orthorhombic SrZnP [Pnma] by r2SCAN meta-GGA -> real permittivity ε′ at 633 nm 6.6, optical dielectric constant (imaginary part, 633 nm) 4.1
rhombohedral ErNb6Sn5 [R-3m] by r2SCAN meta-GGA -> real permittivity ε′ at 633 nm 4.1, optical dielectric constant (imaginary part, 633 nm) 20
cubic HfPdAgZn [F-43m] by r2SCAN meta-GGA -> real permittivity ε′ at 633 nm -4.7, optical dielectric constant (imaginary part, 633 nm) 7.1
trigonal LaIn2Ge2 [P-3m1] by r2SCAN meta-GGA -> real permittivity ε′ at 633 nm 4.8, optical dielectric constant (imaginary part, 633 nm) 21
monoclinic Y2PtZn2 [C2/m] by r2SCAN meta-GGA -> real permittivity ε′ at 633 nm -6.8, optical dielectric constant (imaginary part, 633 nm) 14
rhombohedral Hf3TaC4 [R-3m] by r2SCAN meta-GGA -> real permittivity ε′ at 633 nm 8.0, optical dielectric constant (imaginary part, 633 nm) 9.7
monoclinic Sc3Zr2TiN6 [C2/m] by r2SCAN meta-GGA -> real permittivity ε′ at 633 nm -3.5, optical dielectric constant (imaginary part, 633 nm) 1.9
AuIn6Ge2 [P-62m] by r2SCAN meta-GGA -> real permittivity ε′ at 633 nm -30, optical dielectric constant (imaginary part, 633 nm) 31
Hf2MnRh [P4/mmm] by r2SCAN meta-GGA -> real permittivity ε′ at 633 nm 9.5, optical dielectric constant (imaginary part, 633 nm) 22
Au5Ge [C2] by r2SCAN meta-GGA -> real permittivity ε′ at 633 nm -14, optical dielectric constant (imaginary part, 633 nm) 20
monoclinic Zr2RhGa3 [Cm] by r2SCAN meta-GGA -> real permittivity ε′ at 633 nm 4.0, optical dielectric constant (imaginary part, 633 nm) 18
Sc4PtZn3 [Pmmm] by r2SCAN meta-GGA -> real permittivity ε′ at 633 nm -1.4, optical dielectric constant (imaginary part, 633 nm) 15
TiMo [Pmmn] by r2SCAN meta-GGA -> real permittivity ε′ at 633 nm -2.5, optical dielectric constant (imaginary part, 633 nm) 27
rhombohedral CuAu4Ga2 [R-3m] by r2SCAN meta-GGA -> real permittivity ε′ at 633 nm -15, optical dielectric constant (imaginary part, 633 nm) 5.9
trigonal Zr10Ge7 [P-31m] by r2SCAN meta-GGA -> real permittivity ε′ at 633 nm 5.0, optical dielectric constant (imaginary part, 633 nm) 17
tetragonal HfIr3Al2 [P4/mmm] by r2SCAN meta-GGA -> real permittivity ε′ at 633 nm 11, optical dielectric constant (imaginary part, 633 nm) 14
MgAuAl2 [Cmcm] by r2SCAN meta-GGA -> real permittivity ε′ at 633 nm 1.2, optical dielectric constant (imaginary part, 633 nm) 26
tetragonal YTiTaIr2 [I-4m2] by r2SCAN meta-GGA -> real permittivity ε′ at 633 nm 0.64, optical dielectric constant (imaginary part, 633 nm) 16
ThMg3Rh4 [R-3m] by r2SCAN meta-GGA -> real permittivity ε′ at 633 nm 4.7, optical dielectric constant (imaginary part, 633 nm) 24
orthorhombic AgZn3 [Imm2] by r2SCAN meta-GGA -> real permittivity ε′ at 633 nm -5.6, optical dielectric constant (imaginary part, 633 nm) 28
La5ScZn6 [Immm] by r2SCAN meta-GGA -> real permittivity ε′ at 633 nm -3.6, optical dielectric constant (imaginary part, 633 nm) 22
tetragonal LaCoAl6 [P4/mmm] by r2SCAN meta-GGA -> real permittivity ε′ at 633 nm 2.8, optical dielectric constant (imaginary part, 633 nm) 24
cubic Ta6SnSb [Pm-3] by r2SCAN meta-GGA -> real permittivity ε′ at 633 nm 4.2, optical dielectric constant (imaginary part, 633 nm) 27
rhombohedral Sc8Ge3Se4S [R-3m] by r2SCAN meta-GGA -> real permittivity ε′ at 633 nm 5.8, optical dielectric constant (imaginary part, 633 nm) 13